{"formula": "iridium (Ir)", "sg": "#225", "case": "freestanding (100) thin film (t = 0.77 nm), 4 atomic planes, ordered array of 6.7 N adatoms per nm² on the upper surface", "xc": "DFT (r2SCAN)", "remark": "not checked against measurements", "[E(slab + n N) − E(slab) − (n/2) E(N2)]/n without ZPE [eV]": -0.15}
{"formula": "ruthenium aluminide (RuAl)", "sg": "#221", "case": "freestanding (110) thin film (t = 2.95 nm), 14 atomic planes, ordered array of 7.9 N adatoms per nm² on the upper surface", "xc": "PBEsol on rescaled r2SCAN geometries", "remark": "not checked against measurements", "[E(slab + n N) − E(slab) − (n/2) E(N2)]/n without ZPE [eV]": -0.31}
{"formula": "Rh", "sg": "Fm-3m", "case": "free-standing 0.67 nm thick (110) film, 5 atomic layers, with 9.8 N atoms/nm² adsorbed in an ordered layer on the top face", "xc": "PBEsol on rescaled r2SCAN geometries", "remark": "not checked against measurements", "[E(slab + n N) − E(slab) − (n/2) E(N2)]/n without ZPE [eV]": -0.30}
{"formula": "cobalt disilicide (CoSi2)", "sg": "#225", "case": "freestanding (100) thin film (t = 1.24 nm), 9 atomic layers, Si-terminated on both sides, ordered N adlayer of 7.1 atoms/nm² on the top surface", "xc": "RPBE on rescaled r2SCAN geometries", "remark": "not checked against measurements", "[E(slab + n N) − E(slab) − (n/2) E(N2)]/n without ZPE [eV]": -0.53}
{"formula": "nickel monosilicide (NiSi)", "sg": "#62", "case": "freestanding (010) thin film (t = 1.84 nm), 11 atomic planes, ordered array of 3.5 N adatoms per nm² on the upper surface", "xc": "PBEsol on rescaled r2SCAN geometries", "remark": "not checked against measurements", "[E(slab + n N) − E(slab) − (n/2) E(N2)]/n without ZPE [eV]": -1.18}
{"formula": "NiAl", "sg": "Pm-3m", "case": "free-standing 1.29 nm thick (100) film, 9 atomic layers, both faces Al-terminated, with 6.1 N atoms/nm² adsorbed in an ordered layer on the top face", "xc": "RPBE on rescaled r2SCAN geometries", "remark": "not checked against measurements", "[E(slab + n N) − E(slab) − (n/2) E(N2)]/n without ZPE [eV]": -0.63}